Computed values

| crystal | space group | system | theory | remark | result |
|---|---|---|---|---|---|
| perovskite-structured LaAlO3 | - | 0% biaxially strained (001) film, P-1 structure, pseudo-cubic axes a ≤ b, single-domain fixed-strain response at 0 K | DFT (PBEsol) | not checked against measurements; its symmetry isn't settled | lowest eigenvalue of ε(0) 25.0; second-largest eigenvalue of the total (electronic + ionic) dielectric tensor 26.7; largest principal static dielectric constant 29.1 |
| porous methylated silica glass (SiCOH) containing two CH3 groups per three Si (modeled by Si27C18O45H54) | - | reaction Si-O + HCl → Si-Cl + H-O of one molecule with one Si-O bond, for one representative 1.62 Å Si–O bond, attacked Si coordinated by 3 O and 1 C, leaving O by 2 Si, Si–O–Si angle 150° | PBE0-D3(BJ) on r2SCAN+rVV10 geometries | not checked against measurements; the glass is a bond-switching model | pre-reactive complex energy relative to the separated reactants (free molecule and empty glass) -0.42 eV |
| structurally distorted (100)-oriented cubic TaN with a bare surface | - | N atom (bonded to 2 H, and to 2 Ta of the surface) of intact adsorbed NH2, coverage = 0.65/nm2 | r2SCAN ΔSCF on r2SCAN+rVV10 geometries | not checked against measurements; the thin slab distorts; the surface is metastable, as it has a lower form; the slab is probably too thin, so it may be 0.4 eV off | shift in N 1s core ionisation energy (binding energy plus adsorbate-free surface work function) relative to nitrogen attached to 3 H in NH3 gas -3.64 eV; initial-state contribution to ΔCEBE(N 1s) w.r.t. N bonded to 3 H in an isolated NH3 molecule, with the work function φ of the adsorbate-free slab added 0.41 eV; final-state (FS) term of the N 1s CLS (ref. N bound to 3 H in NH3 gas, adsorbate-free surface WF added) -4.05 eV |
| SiH2/Si(100)-(2×1)-Cl (one Cl bonded to each dimer atom) | - | molecular adsorbate, areal density 0.85 nm⁻² | r2SCAN+rVV10 | at best metastable, as a reacted form is lower in r2SCAN+rVV10 | shortest Si_ads–Cl_surf bond distance 2.54 angstrom; largest change in silicon-hydrogen bond length on adsorption -0.027 angstrom |
| β-Si3N4(0001) with 6.0 OH and 6.0 NH per nm² | - | (cyclopentadienyl)tris(dimethylamido)hafnium adsorbed, 1.50 nm² cell | transition-state theory on ωB97M-V//r2SCAN+rVV10 | not checked against measurements; the slab has a lower form | Arrhenius activation energy for molecular desorption (250 °C) 0.74 eV; log10 of the molecular desorption rate constant in s⁻¹ at 150 °C 10.2; log10 of the molecular desorption rate constant in s⁻¹ at 250 °C 11.9; log10 of the molecular desorption rate constant in s⁻¹ at 350 °C 13.0 |
| NiAl (nickel monoaluminide) | Pm-3m, cubic | unsupported (110) film with a thickness of 2.23 nm, made, 11 monolayers | DFT (r2SCAN) | this method missed its lab check on elements' work functions | WF 4.83 eV |
| the reaction BHF* → BH* + F* on Ir(111) | - | - | harmonic transition-state theory on RPBE//rev-vdW-DF2 | only an estimate, as no saddle converged | base-10 logarithm of the forward reaction rate constant in s⁻¹ at 200 °C 1.5; base-10 logarithm of the forward reaction rate constant in s⁻¹ at 300 °C 3.3; base-10 logarithm of the forward reaction rate constant in s⁻¹ at 400 °C 4.6; log10 k_b (s⁻¹ per site, unit coverages) at 300 °C 8.7 |
| isolated B⁰–Sr⁰ atom pair | - | lowest-energy electronic solution found | scalar-relativistic r2SCAN | - | HOMO level at 0.4 Å separation -3.50 eV; HOMO level at 0.45 Å separation -3.55 eV; HOMO level at 0.5 Å separation -3.73 eV; HOMO level at 0.6 Å separation -3.86 eV; HOMO level at 0.7 Å separation -4.58 eV; HOMO level at 0.8 Å separation -4.32 eV |